Computed values

Calculations on the niobium–oxygen complex (Nb_Zr–O_i) in m-ZrO2 (charge 0, spin 1/2, about C1 symmetry, nucleus: Zr with 8 O at 2.07 to 2.36 Å, 2.12 Å from the atom with the most spin) with DD-PBE0 on HSE06 geometries (remark: this charge is never the stable one; the isotropic part lacks core polarization) yield an axial ⁹¹Zr hyperfine coupling b (A∥ = a + 2b) of 0.37 MHz.